Calculated properties

We ran DFT-r2SCAN on CeTi7O16 (Cm) and found that its shear modulus is 47 GPa and its Young's modulus is 128 GPa.
We ran DFT-r2SCAN on SrIrAs (P2_13) and found that its shear modulus is 25 GPa and its Young's modulus is 70 GPa.
We ran DFT-r2SCAN on LiHf2Ti4C3S6 (C2/m) and found that its shear modulus is 42 GPa and its Young's modulus is 104 GPa.
We ran DFT-r2SCAN on CoNi3Si4 (R3) and found that its shear modulus is 87 GPa and its Young's modulus is 229 GPa.
When Cu5CdSi8O20(OH)4 (P-1) is calculated with r2SCAN+U+rVV10, the shear modulus is 31 GPa and the Young's modulus is 79 GPa.
When HfZr3N (Pmn21) is calculated with DFT-r2SCAN, the shear modulus is 64 GPa and the Young's modulus is 165 GPa.
When Co7Ge (Pmm2) is calculated with DFT-r2SCAN, the shear modulus is 84 GPa and the Young's modulus is 222 GPa.
We ran DFT-r2SCAN on rocksaline MgMoN2 and found that its shear modulus is 202 GPa and its Young's modulus is 483 GPa.
When fergusonite yttrium niobate (C2/c) is calculated with DFT-PBEsol, the shear modulus is 67 GPa and the Young's modulus is 176 GPa.
When Cu4NiPt4IrTe11I4 (C2/m) is calculated with r2SCAN+rVV10, the shear modulus is 18 GPa and the Young's modulus is 46 GPa.
When defect chalcopyrite cadmium aluminum selenide is calculated with r2SCAN+rVV10, the shear modulus is 21 GPa and the Young's modulus is 55 GPa.
We ran DFT-r2SCAN on BaSi4O9 (Pbcm) and found that its shear modulus is 35 GPa and its Young's modulus is 83 GPa.
We ran DFT-r2SCAN on CaGaAlGe (P-3m1) and found that its shear modulus is 41 GPa and its Young's modulus is 99 GPa.
We ran r2SCAN+rVV10 on Li2Cr2O7 (Fdd2) and found that its shear modulus is 19 GPa and its Young's modulus is 49 GPa.
We ran DFT-r2SCAN on FrScTe2 (C2/c) and found that its shear modulus is 6 GPa and its Young's modulus is 16 GPa.
We ran r2SCAN+U on Sr2NiO4 (I4/mmm) and found that its shear modulus is 61 GPa and its Young's modulus is 155 GPa.